compound & case & theory & remark & result \\
\hline
bulk AlP (F-43m) in which 3.12% of the phosphorus sites are occupied by sulfur (impurity density 7.6×10²⁰ cm⁻³) & periodic array of neutral dopants, at the undoped r2SCAN lattice, site symmetry -43m & r2SCAN meta-GGA & not checked against measurements & mean nearest-neighbor distance of S 2.442 Å; displacement of S from the lattice site 0.00 Å; mean nearest-neighbor distance of the replaced atom in the undoped host 2.372 Å \\
short-circuited Ru(0001)/HfO$_2$(111)/Ru(0001) capacitor with a polar Pca2_1 film & 6 cation planes thick, hcp Ru strained to fit the film, abrupt single-domain model, polarization counted from cubic fluorite, with 1 O added for each outermost cation at its top interface, at the top electrode & r2SCAN+rVV10 & this method missed its lab check; includes any change in the interface's bonding & change in the electron barrier on polarization switching (pointing away from the electrode minus toward it) -0.03 eV; effective screening length -0.004 Å \\